First-principles data

DFT-r2SCAN run on GaRh2CaGe (P4/nmm, #129), (100) slab, 4.1 Å slab finished: mean distance to the nearest neighbour = 2.506 Å, distance between the film's outermost nuclei = 2.624 Å, shortest distance between two atoms = 2.394 Å
DFT-r2SCAN run on Be2SSe (I-42d), Br substituting for S, 1 in 8 finished: lattice constant a = 5.048 Å, lattice constant c = 10.08 Å, mean distance from the doped site to its 4 nearest neighbours = 2.430 Å, change in volume per atom = 1.587 %
DFT-PBEsol run on Rh3ScY2, (010)-oriented film, around 14 Å thick, {110} surface in the parent cubic setting, substitutional Pt on the outermost Rh sites finished: mean distance to the nearest neighbour = 2.801 Å, height between the outermost atoms = 11.90 Å, distance from a replaced site to the nearest atom of the rest of the film = 2.682 Å
PBEsol+DMFT run on MoIrO5 (Amm2, #38), aluminum dopant on an iridium site, substituted fraction x = 1/4 finished: largest lasting moment of a d shell in the paramagnet = 0.077 μB, largest instantaneous moment of a d shell = 1.576 μB
PET-OMat-S (machine-learned potential) run on AlNi5 (Cmmm, #65), zinc dopant on an aluminum site, substituted fraction x = 1/6 finished: substitution energy = 1.21 eV
DFT-HSE06 run on Cd3HgS3Te (Pmm2), Bi substituting for S (site 2 of 3), 1 in 12 (remark: doubtful) finished: calculated widest gap near the Fermi level = 0.391 eV
DFT-HSE06 run on PbFe2Ba3O9 (P-3m1, #164) finished: calculated band gap = 0.00 eV
r2SCAN+SOC run on AgCuPd2La2Ca2 (Cm, #8) finished: calculated band gap = 0.00 eV